According to DFT-PBE, Zr<sub>3</sub>Hf<sub>3</sub>O<sub>2</sub> (P321) (remark: doubtful: it includes the strain energy of another functional's geometry) has a heat of formation of -1.36 eV atom⁻¹. At the optB88-vdW level, CdAsSe3 (R-3) shows a heat of formation of -0.20 eV atom⁻¹. At the DFT-PBE level, VNbAg<sub>2</sub>K<sub>4</sub>S<sub>8</sub> (F222) shows a heat of formation of -0.99 eV atom⁻¹. According to DFT-PBE, Al<sub>2</sub>GaNP<sub>2</sub> (I-4m2) has a heat of formation of -0.59 eV atom⁻¹. According to DFT-r2SCAN, Al<sub>2</sub>Ti<sub>3</sub>N<sub>5</sub> (C2/m) has a heat of formation of -1.64 eV atom⁻¹. At the optB88-vdW level, NbS (P-6m2) shows a heat of formation of -1.08 eV atom⁻¹. According to SevenNet-l3i5+D3(BJ) (machine-learned potential), Zr<sub>4</sub>CaBa<sub>3</sub>O<sub>12</sub> (P-42m) has a heat of formation of -3.29 eV atom⁻¹. At the DFT-PBEsol level, Cd<sub>3</sub>Cu<sub>3</sub>P<sub>4</sub> (P-43m) shows a heat of formation of 0.12 eV atom⁻¹. At the AM05 level, Ag3Pd (Pm-3m) (remark: doubtful: it includes the strain energy of another functional's geometry) shows a heat of formation of -0.03 eV atom⁻¹. According to DFT-PBE, K<sub>3</sub>SbS<sub>4</sub> (Cmc2<sub>1</sub>) has a heat of formation of -0.91 eV atom⁻¹. According to r2SCAN+rVV10, Y<sub>2</sub>MgGe<sub>2</sub> (P4/mbm) (remark: doubtful: it includes the strain energy of another functional's geometry) has a heat of formation of -0.91 eV atom⁻¹. According to r2SCAN+SOC, RhPt (P4/mmm) (remark: doubtful: it includes the strain energy of another functional's geometry) has a heat of formation of -0.02 eV atom⁻¹. According to PET-OMat-S (machine-learned potential), HfZrN2 (C2/m) has a heat of formation of -1.77 eV atom⁻¹. According to PET-OMAD-S (machine-learned potential), Ru<sub>3</sub>LaSiGe (P6<sub>3</sub>/mmc) has a heat of formation of -0.52 eV atom⁻¹. At the DFT-PBEsol level, V<sub>3</sub>Nb<sub>2</sub>TaN<sub>6</sub> (P-6) shows a heat of formation of -1.28 eV atom⁻¹. According to DFT (LDA), Nb2AsP (Imm2) (remark: doubtful: it includes the strain energy of another functional's geometry) has a heat of formation of -0.92 eV atom⁻¹. According to DFT-PBEsol, Mg<sub>3</sub>TeO<sub>6</sub> (R-3) has a heat of formation of -2.25 eV atom⁻¹. According to DFT-PBEsol, VTl<sub>3</sub>Se<sub>2</sub>S<sub>2</sub> (Fmm2) has a heat of formation of -0.54 eV atom⁻¹. At the PET-OMat-S (machine-learned potential) level, AlCuAg<sub>2</sub> (I-4m2) shows a heat of formation of -0.05 eV atom⁻¹. According to DFT-PBE, Bi<sub>2</sub>Pt (I4/mmm) has a heat of formation of -0.03 eV atom⁻¹. In the lab, TiSi (Pnma) shows a formation enthalpy of -39.2 kcal/mol (orthorhombic). According to PET-OMat-S (machine-learned potential), FeB-type TiSi has a heat of formation of -0.77 eV atom⁻¹. At the DFT (LDA) level, Ag9Ga2Sn (P-3m1) (remark: doubtful: it includes the strain energy of another functional's geometry) shows a heat of formation of 0.01 eV atom⁻¹. According to LAK, TiSi<sub>2</sub>O<sub>6</sub> (C222) (remark: doubtful: it includes the strain energy of another functional's geometry) has a heat of formation of -3.11 eV atom⁻¹. According to SCAN, YScIn2N4 (Cm) (remark: doubtful: it includes the strain energy of another functional's geometry) has a heat of formation of -0.99 eV atom⁻¹.